{"formula": "MoO₂Br₂ adsorbed on Br-precovered Mo(110) with 5.3 Br atoms per nm²", "case": "in-plane cell area 1.12 nm²", "xc": "r²SCAN+rVV10//rev-vdW-DF2", "remark": "the same calculation in rev-vdW-DF2 missed its lab check on clean surfaces; the layer rearranges into a higher form than its reference, and a lower one may exist", "binding energy to the surface (negative if bound) [eV]": -4.13}
{"formula": "Zr(NMe2)4 adsorbed on TiN(111), with a full layer of O in the places of the next N, and H on one O in three", "case": "0.62 intact molecules per nm²", "xc": "vdW-DF2", "remark": "not checked against measurements; an idealized termination; at best metastable, as a reacted form is lower in r2SCAN+rVV10", "ΔE_ads (negative means binding) [eV]": -1.04}
{"formula": "N₂ adsorbed on amorphous Al₂O₃ with 7.2 F per nm²", "case": "0.90 intact molecules per nm²", "xc": "HSE06-D3//r²SCAN+rVV10", "remark": "not checked against measurements; one small patch, and a learned potential made the glass; the surface is metastable, as it has a lower form", "ΔE_ads (negative means binding) [eV]": -0.37}
{"formula": "CH₄ on the bare (101̄0) surface of wurtzite ZnO", "case": "0.75 intact molecules per nm²", "xc": "RPBE-D3//r²SCAN+rVV10", "ΔE_ads (negative means binding) [eV]": -0.30}
{"formula": "acetone adsorbed on Si(100)-(2×1), with one OH and one H on each dimer, and every OH on the same side of the row", "case": "0.85 intact molecules per nm²", "xc": "r²SCAN+rVV10", "remark": "not checked against measurements; at best metastable, as a reacted form is lower in r2SCAN+rVV10", "ΔE_ads (negative means binding) [eV]": -0.72}
{"formula": "AlMe2Cl adsorbed on bare rutile TiO2(110)", "case": "coverage 0.87 per nm², intact", "xc": "RPA+rSE@PBEsol//r²SCAN+rVV10", "remark": "not checked against measurements; depends on the slab's thickness; counts from the monomer, though the vapour can be largely dimers", "ΔE_ads (negative means binding) [eV]": -2.31}
{"formula": "Al(EtCp)I2 adsorbed on Al/Ir-terminated IrAl(110)", "xc": "rev-vdW-DF2", "remark": "this method missed its lab check", "binding energy to the surface (negative if bound) [eV]": -3.66, "E_form using solid Al and CH₄, HI and H₂ gases as references [eV]": 1.28}
{"formula": "EtSH adsorbed on hydroxylated monoclinic HfO2(-111), with 2.3 terminal OH, 2.3 bridging OH and 2.3 H2O per nm²", "case": "0.76 intact molecules per nm²", "xc": "RPBE-D3//r²SCAN+rVV10", "remark": "not checked against measurements", "ΔE_ads (negative means binding) [eV]": -0.80}
{"formula": "atomic O adsorbed on Ir(111), with a quarter layer of O in fcc hollows (2×2)", "case": "coverage of 0.98 × 10¹⁴ cm⁻²", "xc": "rev-vdW-DF2", "remark": "not checked against measurements", "ΔE_ads (negative means binding) [eV]": -4.69, "adsorption energy E_ads, with ½ E(O₂) as the adsorbate reference [eV]": -1.61}
{"formula": "Mo(CO)₆ adsorbed on amorphous SiO₂ with 4.1 F per nm²", "case": "0.69 intact molecules per nm²", "xc": "rev-vdW-DF2//r²SCAN+rVV10", "remark": "not checked against measurements; one small patch, and a learned potential made the glass; the surface is metastable, as it has a lower form", "ΔE_ads (negative means binding) [eV]": -0.51}
{"formula": "CF₃COOH adsorbed on Ru(0001)-(2×2)-O with 0.25 ML O in hcp hollows", "case": "0.99 intact molecules per nm²", "xc": "rev-vdW-DF2", "remark": "not checked against measurements", "ΔE_ads (negative means binding) [eV]": -1.10}
{"formula": "AlCl3 adsorbed on bare monoclinic ZrO2(001)", "case": "coverage 0.93 per nm², intact", "xc": "r²SCAN+rVV10", "remark": "not checked against measurements; counts from the monomer, though the vapour can be largely dimers; the surface is metastable, as it has a lower form; at best metastable, as a reacted form is lower in r2SCAN+rVV10", "ΔE_ads (negative means binding) [eV]": -3.66}
{"formula": "Al/Rh-terminated RhAl(110) with adsorbed Al(C₂H₅)Cl₂", "xc": "r²SCAN+rVV10//rev-vdW-DF2", "remark": "the same calculation in rev-vdW-DF2 missed its lab check", "binding energy to the surface (negative if bound) [eV]": -2.20, "E_form using solid Al and CH₄, HCl and H₂ gases as references [eV]": -2.87}
{"formula": "atomic Cl adsorbed on Al/Ni-terminated NiAl(110) precovered with 10.7 O per nm²", "case": "0.94 nm² cell", "xc": "RPBE//rev-vdW-DF2", "remark": "the same calculation in rev-vdW-DF2 missed its lab check on clean surfaces; the surface itself rearranges", "binding energy to the surface (negative if bound) [eV]": -2.58, "change in adsorbate binding energy from the clean surface (positive = weakened, negative = strengthened) [eV]": 0.20}
{"formula": "MoOCl₂(ads) on Mo₃Si(110) with Si termination", "xc": "rev-vdW-DF2", "remark": "this method missed its lab check; some starts fell apart, so it may be short-lived", "binding energy to the surface (negative if bound) [eV]": -3.87, "E_form using solid Mo and HCl, H₂O and H₂ gases as references [eV]": -2.79}
{"formula": "AlMe2(OiPr) adsorbed on bare bixbyite In2O3(111)", "case": "0.56 intact molecules per nm²", "xc": "HSE06-D3//r²SCAN+rVV10", "remark": "not checked against measurements; counts from the monomer, though the vapour can be largely dimers; at best metastable, as a reacted form is lower in r2SCAN+rVV10", "ΔE_ads (negative means binding) [eV]": -3.34}
{"formula": "SiMe2(NMe2)2 adsorbed on bare amorphous InGaZnO4", "case": "coverage 0.86 per nm², intact", "xc": "RPBE-D3//r²SCAN+rVV10", "remark": "not checked against measurements; one small patch, and a learned potential made the glass", "ΔE_ads (negative means binding) [eV]": -1.83}
{"formula": "Ti(OiPr)4 adsorbed on β-Si3N4(0001) with 6.0 OH and 6.0 NH per nm²", "case": "0.67 intact molecules per nm²", "xc": "rev-vdW-DF2//r²SCAN+rVV10", "remark": "not checked against measurements; the surface is metastable, as it has a lower form", "ΔE_ads (negative means binding) [eV]": -1.17}
{"formula": "SiHCl₃ adsorbed on the bare (0001) facet of Co", "case": "1.19 intact molecules per nm²", "xc": "r²SCAN+rVV10", "remark": "this method missed its lab check; at best metastable, as a reacted form is lower in r2SCAN+rVV10", "ΔE_ads (negative means binding) [eV]": -0.52}
{"formula": "SiH₂Cl₂ on hydroxyl-covered β-Ga₂O₃(010), terminal OH density 5.8 nm⁻², bridging OH density 5.8 nm⁻²", "case": "0.73 intact molecules per nm²", "xc": "r²SCAN+rVV10", "remark": "not checked against measurements; at best metastable, as a reacted form is lower in r2SCAN+rVV10; a bond of the surface opens", "ΔE_ads (negative means binding) [eV]": -1.03}
{"formula": "HN(CH₃)₂(ads) on NbSi₂(101̄2) with Si termination", "xc": "rev-vdW-DF2", "remark": "this method missed its lab check", "binding energy to the surface (negative if bound) [eV]": -1.17, "ΔE_form with CH₄, NH₃ and H₂ gases as the energy reference [eV]": 0.72}
{"formula": "SiMe3(NMe2) adsorbed on bare RuAl(110)", "case": "1.00 intact molecules per nm²", "xc": "r²SCAN+rVV10", "remark": "this method missed its lab check", "ΔE_ads (negative means binding) [eV]": -1.28}
{"formula": "NH3 adsorbed on a free monolayer of MoSe2", "case": "coverage 0.66 per nm², intact", "xc": "r²SCAN+rVV10", "remark": "not checked against measurements", "ΔE_ads (negative means binding) [eV]": -0.17}
{"formula": "Al(CH3)3 on a clean NiO(100) slab", "case": "0.73 intact molecules per nm²", "xc": "RPBE-D3//r²SCAN+rVV10", "remark": "not checked against measurements; no Hubbard U; counts from the monomer, though the vapour can be largely dimers", "ΔE_ads (negative means binding) [eV]": -2.02}
{"formula": "cyclo[CH2CH2CH2CH2CH2CH2] adsorbed on Rh(211)", "xc": "rev-vdW-DF2", "remark": "this method missed its lab check", "binding energy to the surface (negative if bound) [eV]": -0.79, "reaction energy of formation from gaseous CH₄ and gaseous H₂ [eV]": 3.03}
{"formula": "BuSH adsorbed on a free monolayer of MoS2", "case": "coverage 0.72 per nm², intact", "xc": "ωB97M-V//r²SCAN+rVV10", "remark": "not checked against measurements", "ΔE_ads (negative means binding) [eV]": -0.58}
{"formula": "oxygen atom bound to the bare niobium(110) surface", "case": "coverage of 0.81 × 10¹⁴ cm⁻²", "xc": "vdW-DF2", "remark": "the same calculation in r2SCAN+rVV10 missed its lab check", "ΔE_ads (negative means binding) [eV]": -7.61, "adsorption energy E_ads, with ½ E(O₂) as the adsorbate reference [eV]": -4.92}
{"formula": "HN(CH₃)₂ adsorbed on the Mo/N-terminated (001) surface of β-Mo₂N", "xc": "RPBE//rev-vdW-DF2", "remark": "the same calculation in rev-vdW-DF2 missed its lab check", "binding energy to the surface (negative if bound) [eV]": -0.55, "ΔE_form with CH₄, NH₃ and H₂ gases as the energy reference [eV]": 1.64}
{"formula": "NH3 adsorbed on bare Al(111)", "case": "coverage 0.91 per nm², intact", "xc": "RPA@PBEsol//r²SCAN+rVV10", "remark": "not checked against measurements", "ΔE_ads (negative means binding) [eV]": -0.62}
{"formula": "H₂S(ads) on diamond(111) with one C–H bond per topmost C atom", "case": "1.14 intact molecules per nm²", "xc": "RPA@PBEsol//r²SCAN+rVV10", "remark": "not checked against measurements", "ΔE_ads (negative means binding) [eV]": -0.09}
{"formula": "MoH2Cp2 adsorbed on Si-terminated tetragonal MoSi2(112) precovered with 15.7 Si per nm²", "case": "in-plane cell area 1.65 nm²", "xc": "RPBE//rev-vdW-DF2", "remark": "the same calculation in rev-vdW-DF2 missed its lab check on clean surfaces; the surface itself rearranges; the layer rearranges into a lower form than its reference; an adsorbed state may be short-lived; the search may have missed a lower arrangement of the layer; the layer is metastable", "binding energy to the surface (negative if bound) [eV]": -0.62}
{"formula": "SiF₃CH₃(ads) on CoSi₂(111) with Si termination", "xc": "rev-vdW-DF2", "remark": "this method missed its lab check", "binding energy to the surface (negative if bound) [eV]": -0.27, "formation energy w.r.t. CH₄(g) + SiH₄(g) + HF(g) + H₂(g) [eV]": -4.14}